- CH$_3$CH$_2$I* → CH$_3$CHI* + H* on acac-precovered Ru(0001) (2.5 acac/nm²), 1.59 nm² cell, acac: acetylacetonate: harmonic transition-state theory on RPBE//rev-vdW-DF2 (remark: the barrier may be too high, as the path starts above the reactants' lowest state) log10 of the reverse rate constant in s⁻¹ at 300 °C, per site at unit coverages 7.1, log10 of the reactive uptake coefficient at 300 °C, excluding site blocking by the layer -16.9